m-hafnium oxide, complex formed by a fluorine atom occupying an oxygen lattice site and a missing oxygen atom, q = -1, 4-fold and 3-fold coordinated O sites, host O–Hf bond lengths 2.14–2.25 Å and 2.04–2.14 Å, respectively by r2SCAN (remark: such values missed their lab check, which had only other elements; the frozen core may make Hf's shifts 10 to 20% too large) -> initial-state ΔBE(Hf 4f) vs. defect-free crystal (single atom at r = 4.8 Å from defect center) -0.39 eV
ordered Hf0.5Zr0.5O2 (Pc), complex formed by a silicon atom occupying a hafnium lattice site and a missing oxygen atom, +2 charge state, polar o-phase, Hf and Zr ordered on alternate (001) planes, O site with O–Hf = 2.04–2.14 Å (×2) and O–Zr = 2.17 Å (×1) by r2SCAN (remark: such values missed their lab check, which had only other elements; the frozen core may make Hf's shifts 10 to 20% too large) -> initial-state ΔBE(Hf 4f) vs. defect-free crystal (single atom at r = 3.0 Å from defect center) 0.47 eV